Simulation summary

According to HSE06 hybrid DFT, the hydrogen-magnesium pair (Hᵢ–Mg_Al) in alpha-alumina [R3̄c, No. 167] (charge +2, spin 1, about C1 symmetry, nucleus: Al with 6 O at 1.83 to 2.01 Å, 1.99 Å from the atom with the most spin) (remark: the isotropic part lacks core polarization) has an aluminum-27 A-tensor principal value closest to zero of -12.1 MHz, a principal ²⁷Al hyperfine coupling of second-largest magnitude of -12.4 MHz and a ²⁷Al principal hyperfine constant Aii (largest in magnitude) of -13.7 MHz.
At the HSE06//r2SCAN+rVV10 level, the reaction HCl(g) → HCl(surface, split or whole) on initially bare a-InGaZnO₄ with 12.0 HCl adsorbed per nm² (1.16 nm² surface cell) (remark: not checked against measurements; a rebuilt layer, which a real surface needn't reach; one patch of a glass that a learned potential made) shows a mean reaction energy between zero coverage and this coverage of -1.31 eV and an average ΔE of reaction over the coverage range from 7.7 per nm² to the present coverage of -0.94 eV.
According to B2GP-PLYP-D3(BJ)//ωB97X-D3(BJ), the gas-phase ion-pair formation e⁻ + Sr(C5Me5)2 → Sr(C5Me5)⁺ + C5Me5⁻ + e⁻ (remark: not checked against measurements) has a thermochemical threshold at 0 K of 6.90 eV.
According to ωB97M-V//r2SCAN+rVV10 with a CCSD(T) cluster correction, the etch step (*Si)Si(OH)3 + HF(g) → *SiH + SiF(OH)3(g) (HF breaking the last Si-Si back bond; once the site has reacted with 2 H2O) on Si(111) with one H on each top Si atom (1.15 nm² surface cell) (remark: r2SCAN+rVV10 missed its lab check on barriers) has a forward activation barrier starting from the adsorbed reactant of 1.91 eV, an energy of the transition state relative to the isolated reactants of 1.44 eV and a reverse barrier height referenced to the adsorbed products of 3.65 eV.
At the ωB97M-V/SMD//B3LYP-D4 level, the reaction in which HF₂⁻ cleaves the Ti–N bond of Ti(OH)₃-NH₂, a model fragment of an oxidised titanium nitride surface, in an aqueous medium (3 added explicit waters, c(etchant) = 1 mol/L, via initial addition of the new group to the metal) (remark: this method missed its lab check; includes the metal's uptake of water; the metal may hold too few waters) shows a Gibbs free energy change from the separated reactants to the product complex at 25 °C of -53.0 kJ mol⁻¹.
According to transition-state theory on HSE06-D3(BJ)//r2SCAN+rVV10, the reaction C6H4N3* + H2O → benzotriazole + OH* at a full inhibitor layer of benzotriazole (bound by benzotriazole + NH2* → C6H4N3* + NH3; 3.4 per nm²) on amorphous Si₃N₄ surface with 4.3 NH₂ nm⁻² and 4.3 NH nm⁻² (surface cell area 1.16 nm², p = 10 Pa) (remark: r2SCAN+rVV10 missed its lab check on layers' densities and losses; its edge-sharing tetrahedra may be unusually reactive; one patch of a glass that a learned potential made; the saddle covers only part of the step; the slab has a lower form; the top comes before the co-reactant splits) has an Arrhenius activation energy of the reaction from the adsorbed state at 250 °C of 1.81 eV, a log10[k(250 °C)/s⁻¹] for the adsorbed precursor state reacting of -6.2, a base-10 logarithm of the reverse rate coefficient in s⁻¹ at 250 °C of -6.6 and a log10 of the reactive sticking probability at 250 °C of -17.6.
According to r2SCAN+rVV10, HfO₂:Mg (Pca2₁, 3.12% cation-site substitution, 1.56% of O sites vacant for charge balance) (Hf₃₁MgO₆₃ SQS (one configuration), (001) film strained biaxially by -2%, collective polarization reversal with role reversal of polar and spacer layers) (remark: this method missed its lab check; real films switch at far lower fields) has an Ec,int from the path's maximum slope, forward direction of 17.1 MV/cm and an intrinsic coercive field from the maximum slope of the switching path, backward of 15.4 MV/cm.
According to HSE06 hybrid DFT, O_i defect in amorphous In-Ga-Zn oxide, cation ratio In:Ga:Zn = 1:1:4 (at a site where it rests at charge 0 as a peroxide ion, with O bonded to Zn at 2.02 Å, Zn at 2.06 Å, In at 2.62 Å, and O bonded to Zn at 2.03 Å, Zn at 2.05 Å, Zn at 2.10 Å) (remark: a learned potential made the glass; not checked against measurements, and a related check on crystals missed; one site in one model) has a charge-state transition level (0/2-) referenced to the VBM of 1.68 eV.
According to HSE06 hybrid DFT, an adatom of Ti on free-standing monolayer SnS (puckered) (remark: the same atoms are lower as another defect; such sites, shapes and spins missed their lab check) has a Δz of Ti above the outermost atomic plane (q = +1) of 0.17 Å, a Bader net charge on titanium in charge state +1 of 1.30 e, a net spin magnetic moment (q = 0) of 2 μB, a nearest-neighbour Ti–S distance in charge state 0 of 2.42 Å, a Δz of Ti above the outermost atomic plane (q = 0) of 0.12 Å and a Bader net charge on titanium in charge state 0 of 1.15 e.
At the r2SCAN meta-GGA level, self-trapped holes (a peroxide at charge +2) in amorphous In-Ga-Zn oxide (In:Ga:Zn = 10:1:1) (charge +2, as a peroxide ion, with O bonded to Ga at 1.91 Å, In at 2.27 Å, and O bonded to In at 2.11 Å, In at 2.24 Å) (remark: a learned potential made the glass; the holes would rather be in the valence band) shows an O–O bond length of 1.466 Å, a wavenumber of the highest harmonic normal mode of the defect in a frozen host of 897 cm⁻¹ and a mean Bader charge on those oxygen atoms of -0.69 e.
According to ωB97M(2)//PBE0-D3(BJ), the gas-phase reaction Co(dmamp)3 → Co(dmamp)2 + dmamp (dmamp: 1-dimethylamino-2-methyl-2-propoxo) (remark: not checked against measurements; a ground state's spin is unsure) has a bond dissociation enthalpy, ΔH_298 of 115.3 kJ mol⁻¹.
At the HSE06 (relaxed in HSE06) level, interstitial O in non-crystalline Ga-Zn oxide of metal ratio Ga:Zn = 1:5 (remark: a learned potential made the glass; not checked against measurements, and a related check on crystals missed) shows a standard deviation over sites of the Fermi level at which charge states 0 and -2 have equal formation energy of 0.11 eV, a standard deviation over sites of the Fermi level at which charge states 0 and -1 have equal formation energy of 0.29 eV, a standard deviation over sites of the Fermi level at which charge states -1 and -2 have equal formation energy of 0.24 eV, a standard deviation over sites of the (0/-2) transition level above the valence band maximum of 0.11 eV, a standard deviation over sites of the (0/-1) transition level above the valence band maximum of 0.29 eV and a standard deviation over sites of the (-1/-2) transition level above the valence band maximum of 0.24 eV.
At the ωB97M-V/C-PCM//B3LYP-D4 with no outer waters level, the substitution equilibrium [Co(H₂O)₆]³⁺ + F⁻ ⇄ [CoF(H₂O)₅]²⁺ + H₂O in aqueous medium (remark: the same calculation in ωB97M-V/SMD missed its lab check) shows a log K for binding at 25 °C of 30.1.
According to DFT (PBEsol), hydrogen in an interstitial position in magnesium oxide (in the q = +1 charge state) has a nearest-neighbor H–O distance of 1.00 Å, a bond-stretching force constant k between H and its nearest O neighbor of 37.0 eV/Å², a radial distance R of the 3 nearest Mg atoms from H of 1.93 Å, a k_stretch(H–Mg) for the 3 nearest Mg atoms of 3.9 eV/Å², a H–O distance (2nd to 4th nearest O atoms) of 2.16 Å and a radial force constant kr between H and each of the 2nd to 4th closest neighbouring O atoms of -1.0 eV/Å².
According to LAK + Landauer transport, C interstitial at the asymmetric 70° (10 6̄ 4̄ 1)/(8 6̄ 2̄ 9̄) grain boundary in hcp Ru (site ranked 79 of 94 by stability with a machine-learned interatomic potential (1 = most stable), 0.99 solute atoms/nm²) (remark: the same calculation in r2SCAN missed its lab check on pure metals' clean boundaries) has an excess specific resistance relative to the clean boundary of 0.052 fΩ m², an areal resistance of 0.817 fΩ m², a mean electron reflectivity seen from the (10 6̄ 4̄ 1) grain of 53.6 %, a mean electron reflectivity seen from the (8 6̄ 2̄ 9̄) grain of 59.1 % and a ballistic Landauer conductance per unit area of 0.6896 ×10¹⁵ S/m².
At the r2SCAN+rVV10 level, a surface Si atom (bonded to 3 C, and to O of the adsorbate; 0.1 Å below the adsorbate-free surface's top heavy atom) beside reacted RuO4 (split into ORu (on C and Si) and 3 × OH (with H from the slab, on Si)) on 4H-SiC(0001) surface with each topmost Si atom capped by one H atom (surface coverage 1.02 nm⁻²) (remark: other products may be lower) shows a smallest bond length d(Si–C) of 1.85 Å, a longest Si-C bond distance of 1.86 Å and a r(Si_surf–O_ads) of 1.70 Å.
At the LAK level, tetragonal AsInPd₅ [P4/mmm, No. 123] (r2SCAN-relaxed structure) shows a ρλ along the a axis at constant λ of 35.3 ×10⁻¹⁶ Ω m², a product of bulk resistivity and electron mean free path for current along c, with constant mean free path of 25.3 ×10⁻¹⁶ Ω m² and a resistivity-mean free path product ρλ in the constant-λ approximation (from the orientationally averaged conductivity) of 31.2 ×10⁻¹⁶ Ω m².
According to PBE0-D3(BJ)/SMD//B3LYP-D4, the aqueous reaction of water with the GaP model cluster Ga(OH)₂(H₂O)-PH₂ that breaks the Ga–P bond (1 further explicit water, in pure water, hydrolysis) (remark: this method missed its lab check; the change with temperature is unreliable; the metal has fewer neighbors than in many solids, so may react far more easily than its film; the metal may hold too few waters; ωB97M-V's barriers on metals are below measured ones) has a log10 of the reaction rate per bond in 1/s from the Eyring equation for pure water at 80 °C of 3.5 and a log10 of the reaction rate per bond in 1/s from the Eyring equation for pure water at 160 °C of 3.8.
According to HSE06+D3(BJ)//r2SCAN+rVV10, W_4 on the (101) face of α-cristobalite SiO₂, single silanol number 4.9 OH/nm² (before reaction with the surface) (remark: the same calculation in r2SCAN+rVV10 missed its lab check; may include a change of the surface itself; rests on an intact structure that is metastable against reacting with the surface) has an energy of the heaped or upright form less the flat-lying form of 0.28 eV.
According to optB88-vdW//rev-vdW-DF2, CH₃NH₂* → CH₃* + NH₂* on Si-terminated tetragonal WSi₂(112) (remark: the same calculation in rev-vdW-DF2 missed its lab check) has an activation barrier relative to the adsorbed reactant of 1.53 eV and a transition-state energy relative to the gas-phase reactant of 0.26 eV.
According to r2SCAN meta-GGA, Y-doped wurtzite AlN with Y on 16.7% of cation sites ((0001) layer biaxially strained by +2%, one quasi-random Al₄₀Y₈N₄₈ structure, one polar domain) (remark: not checked against measurements) has a stiffness coefficient C11 of 293 GPa, a stiffness coefficient C12 of 116 GPa, a stiffness coefficient C13 of 109 GPa, a stiffness coefficient C33 of 258 GPa and a stiffness coefficient C44 of 106 GPa.
At the transition-state theory on r2SCAN+rVV10 level, the reaction Hf(NMe2)4 → Hf(NMe2)3* + NMe2* (Hf(NMe2)4 = tetrakis(dimethylamido)hafnium) at a full inhibitor layer of CF3COOH (bound by CF3COOH → C2O2F3* + ½ H2; 6.1 per nm²) on clean (111) surface of copper (surface cell area 1.48 nm², p = 10 Pa) (remark: not checked against measurements; a lower path may exist; from a constrained structure, not a true saddle; the adsorbed precursor is ionized, so this holds only at about one per cell; the final products' energy is unknown; the inhibitors move aside, over an unknown barrier; with estimated vibrations) shows a lg(r_net / s⁻¹) per site, competing pathways excluded, T = 150 °C of -51.1, a lg(r_net / s⁻¹) per site, competing pathways excluded, T = 250 °C of -42.4 and a lg(r_net / s⁻¹) per site, competing pathways excluded, T = 350 °C of -36.4.
According to rev-vdW-DF2, the reaction Ni(CH2CHCH)(Cp)* → Ni(Cp)* + CH2CHCH* on Ni/Si-terminated NiSi(111) (remark: this method missed its lab check) has an activation barrier relative to the adsorbed reactant of 0.50 eV.
According to DFT (PBEsol), (Ga, Sb) co-doped rutile TiO₂ with 1 Ga and 1 Sb on Ti sites in 8 formula units (minimum-energy arrangement among those tried, cell and ions relaxed to zero stress, Imm2, a ≤ b along the undistorted rutile axes) (remark: not checked against measurements) has a lattice parameter along the a axis of 4.608 Å, a lattice parameter b of 4.608 Å, a c of 2.969 Å, a V per formula unit of 31.51 Å^3 and a maximum absolute deviation of the lattice angles α, β, γ from 90° of 0.2 degrees.